DFT results

At the r²SCAN level, a defect pair of B replacing C and B replacing C in 4H-silicon carbide (No. 186) (minimum-energy configuration at every charge state) (remark: not checked against measurements) shows an acceptor level (0/-1) above E_v of 0.79 eV, a rate of change with pressure of E_T − E_V for the (0/-1) level of 5 meV/GPa and a pressure coefficient of the (0/-1) transition level relative to the conduction band, as depth below the CBM of -3 meV/GPa.
At the LAK on r²SCAN geometries level, an O atom (bonded to 2 In, 1 Ga and 1 Zn at 1.87 to 2.29 Å) in amorphous InGaZnO₄ generated with a cooling rate of 3 K/ps (pristine, quenched model 8) (remark: such values missed their lab check; a learned potential made the glass) shows a nuclear quadrupole coupling constant C_Q of ¹⁷O of -1.96 MHz.
At the HSE level, N_O in amorphous In-Ga-Zn-O (In:Ga:Zn = 4:1:1) (mean over 3 sites with 4 In around the replaced O) (remark: a learned potential made the glass; not checked against measurements, and a related check on crystals missed) shows a transition level (+1/-1) above E_v of 1.62 eV.
According to LAK + Boltzmann transport with a constant relaxation time, ZrCuGa (P63/mmc) (r2SCAN structure) (remark: the same calculation in r2SCAN missed its lab check on Hall coefficients for a constant mean free path; the lattice has imaginary phonons at 295 K in one or more functionals) has a weak-field ordinary Hall coefficient at 295 K with the magnetic field along the a axis of 0.342 ×10⁻¹⁰ m³/C, an ordinary Hall resistivity per unit field ρ_H/B at 295 K for weak B along c (negative for electron-like conduction) of 5.69 ×10⁻¹⁰ m³/C and an ordinary ⟨R_H⟩ (295 K, B → 0, orientation average) of 2.12 ×10⁻¹⁰ m³/C.
According to ωB97M-V//PBE0-D3(BJ), the gas-phase reaction Zn(OiPr)2 + H2O → Zn(OH)(OiPr) + iPrOH (remark: not checked against measurements) has a heat of reaction at 298 K (ΔH, negative if exothermic) of 0.3 kJ mol⁻¹, a reaction free energy at 298 K and 1 bar of -12 kJ mol⁻¹, a reaction free energy at 500 K and 1 bar of -23 kJ mol⁻¹ and a reaction free energy at 700 K and 1 bar of -34 kJ mol⁻¹.
At the ωB97M-V//r²SCAN+rVV10 level, the reaction O-H* + HfCp(NMe2)3 → O-Hf(C5H5)(NMe2)2* + HNMe2 (HfCp(NMe2)3 = (cyclopentadienyl)tris(dimethylamido)hafnium) at a full inhibitor layer of methanesulfonic acid (bound by MeSO3H + OH* → CH3SO3* + H2O; 4.2 per nm²), less one molecule per cell, on a-HfO₂ slab with 6.7 surface OH per nm² (1.19 nm² of surface per supercell) (remark: not checked against measurements; a spectator ligand has slipped on or left its metal; one patch of a glass that a learned potential made; the reference layer relaxed to a lower form) shows a ΔE, separated reactants → adsorbed products of 0.55 eV.
At the r²SCAN+rVV10 level, tricarbonyl(1,3-cyclohexadiene)ruthenium adsorbed on β-Si3N4(0001) with 6.0 NH2 and 6.0 NH per nm² (molecular adsorption, coverage 0.67 nm⁻²) shows a shortest adsorbate-surface O(ads)···H(surf) contact (non-bonded) of 2.39 Å and a largest change in d(Ru–C) from the free to the adsorbed molecule of -0.010 Å.
At the HSE06 on r²SCAN geometries level, the antiphase boundary with (110) as its boundary plane in ZnTe (zinc telluride) (No. 216) (with in-plane displacement from the ideal configuration, normal strain ε_⊥ = +3%, including work against constant σ_⊥) (remark: not checked against measurements) shows a fault energy per unit area of 1204 mJ/m².
At the r²SCAN level, a silicon dangling bond with two O back-bonds and one Si back-bond near the SiO₂/Si(110) interface (1.4 Å into the amorphous SiO2 from interface 1, total charge 0, reaction: Si• + HF → Si-F + H) (remark: one path at one site in one model; the released atom ends up bonded, not free; more than one step, with one saddle converged; not checked against measurements) shows an energy at the top of the minimum-energy path relative to the unreacted neutral dangling bond and isolated HF of 0.01 eV.
According to HSE, substitutional Be on the Sn site in freestanding 1T-SnS₂ monolayer (remark: such values missed their lab check) has a transition level (0/-2) above E_v of 2.27 eV, a transition level (0/-2) below E_c of 0.25 eV and a (0/-2) charge transition level relative to the vacuum level of -5.17 eV.
According to PBEsol on r²SCAN+rVV10 geometries, Ruddlesden-Popper Ca2HfO4 ((001) film at 0% biaxial strain, space group Pbca, the ideal Ruddlesden-Popper cell's axes a ≤ b) (remark: not checked against measurements) has an average calcium Born charge along a of 2.31 e, an average Born effective charge of Ca along the b axis of 2.31 e, an average dynamical effective charge of calcium in the c direction of 2.51 e, an average hafnium Born charge along a of 5.52 e, an average Born effective charge of Hf along the b axis of 5.52 e and an average dynamical effective charge of hafnium in the c direction of 4.81 e.
According to ωB97M-V/SMD//B3LYP-D4 with 12 explicit outer waters plus a DLPNO-CCSD(T) correction found without them, the aqueous equilibrium [Ga(H2O)6]³⁺ + NCS⁻ ⇌ [Ga(NCS)(H2O)5]²⁺ + H2O (ligand, in any protonation state: thiocyanate) (remark: the same calculation in ωB97M-V/SMD missed its lab check; the method's mean absolute error on like measurements is 2.3 log units) has a binding constant expressed as log10 K at 25 °C of -2.9.
According to PBEsol ΔSCF on r²SCAN+rVV10 geometries, a surface Ti atom (bonded to 2 O and 3 N, and to O of the adsorbate; 1.1 Å below the adsorbate-free surface's top heavy atom; one of 3 alike) beside reacted OH (split into O (on Ti) and H2O (with OH from the slab, with no bond to the surface)) on TiN(111), with a full layer of O in the places of the next N, and H on one O in three (coverage 1.08 per nm²) (remark: its lab check passed, but had no case like this; an idealized termination; other products may be lower) has a Ti 2p3/2 core-level shift with respect to the substrate line of 0.55 eV.
At the ωB97M(2) with measured sublimation enthalpies and rev-vdW-DF2's formation energy of the solid level, the reaction 5 MoF6(g) + 13 SiH3CH3(g) → Mo5Si3(s) + 10 SiF3CH3(g) + 39/2 H2(g) + 3 CH3(g) (remark: the same calculation in ωB97M-V missed its lab check) shows an enthalpy of reaction at 298 K of -40.69 eV.
According to rev-vdW-DF2//PBE0-D3(BJ), the gas-phase reaction Ir(MeCp)(cod) → Ir(MeCp) + cod (cod: 1,5-cyclooctadiene) (remark: not checked against measurements) has a ΔH_rxn at 298 K of 494.9 kJ mol⁻¹.
At the transition-state theory on r²SCAN+rVV10 level, the reaction Ru(tmm)(CO)3 → Ru(tmm)(CO)2* + CO* (Ru(tmm)(CO)3 = tricarbonyl(trimethylenemethane)ruthenium) at a full inhibitor layer of butylamine (bound by BuNH2 → C4H10N* + ½ H2; 2.5 per nm²), less one molecule per cell, on clean Ru(0001) (surface cell area 1.57 nm², p = 10 Pa) (remark: not checked against measurements; the product can fall back, so it assumes a further step that takes 1 s; with estimated vibrations) shows a log10 of net reaction events per site per second at 150 °C, disregarding competing reactions of 1.6, a log10 of net reaction events per site per second at 250 °C, disregarding competing reactions of 1.3 and a log10 of net reaction events per site per second at 350 °C, disregarding competing reactions of 1.1.
At the r²SCAN+rVV10//rev-vdW-DF2 level, *Al(C₂H₅)₃ + *RhF₆ → *Al(C₂H₅)₃F + *RhF₅ on the mixed Al/Rh-terminated RhAl(110) surface (remark: this method puts whole depositions too far uphill; a bond is so stretched that an adsorbate may be little more than its pieces) shows a reaction energy relative to isolated adsorbed species, without coadsorbate interactions of -4.23 eV.
According to scalar-relativistic CCSD(T), the isolated neutral Zr–Pt diatomic system (lowest state identified, atoms colliding head-on, vs. initial relative kinetic energy) (remark: not checked against measurements) has a closest-approach distance at 300 eV of 0.955 Å.
At the r²SCAN+rVV10//rev-vdW-DF2 level, MoO₂(CH₃)Cl* + H* -> MoO₂Cl* + CH₄* on Mo (110) (remark: this method puts whole depositions too far uphill) shows a reaction energy relative to isolated adsorbed species, without coadsorbate interactions of 0.55 eV.
At the PBE0-D3(BJ)//ωB97X-D3(BJ) level, gaseous Au(C2H4) (name: (ethylene)gold) (remark: not checked against measurements) shows a vertical ionization potential of 7.07 eV, an adiabatic ionisation energy of 6.75 eV, an electron affinity at the fixed neutral geometry of 0.82 eV, an adiabatic electron affinity (AEA) with the anion as a loose complex of fragments of 1.69 eV and an E(neutral) − E(anion) at the optimised anion geometry (weakly bound fragments) of 2.17 eV.
At the a collision-limit estimate on r²SCAN-D4//PBE0-D3(BJ) level, the gas-phase reaction AlH2(NEtMe) → AlH(NEtMe) + H (remark: not checked against measurements) shows a log10(k∞,max/s⁻¹) at 200 °C of -21.1, a log10(k∞,max/s⁻¹) at 300 °C of -14.6 and a log10(k∞,max/s⁻¹) at 400 °C of -10.0.
At the CCSD(T)//ωB97X-D3(BJ) level, the gas-phase ion-pair formation e⁻ + tmeda → (CH3)2NCH2CH2N(CH2)CH3⁺ + H⁻ + e⁻ (parent molecule: tetramethylethylenediamine) (remark: not checked against measurements) shows a thermochemical onset at 0 K of 8.26 eV.
According to GGA-PBEsol, an isolated Al adatom on Cl-terminated Si(100)-(2×1) (one Cl per dimer atom) (remark: the same calculation in r2SCAN+rVV10 missed its lab check on barriers; a lower site between the capping atoms may have been missed) has an adatom migration barrier for hopping in the most favorable direction of 0.638 eV.
According to ωB97X-D3(BJ), gaseous Ge2 (name: digermanium) has a Hirshfeld net atomic charge on each germanium of 0.00 e and a Hirshfeld spin population on each Ge atom of 1.